compound; theory; remark; result
AlCl3(ads) → AlCl2(ads) + Cl(ads) on Al3Sc(111) with mixed Al/Sc termination; rev-vdW-DF2; this method missed its lab check; "energy barrier for the surface reaction from the adsorbed initial state 0.08 eV; apparent activation energy relative to the gas-phase reactant -1.72 eV"
Ir(211): cyclo[CH(O)CHCHCHCHCH]* → cyclo[CCHCH(O)CHCHCH]* + H*; rev-vdW-DF2; this method missed its lab check; energy barrier for the surface reaction from the adsorbed initial state 0.79 eV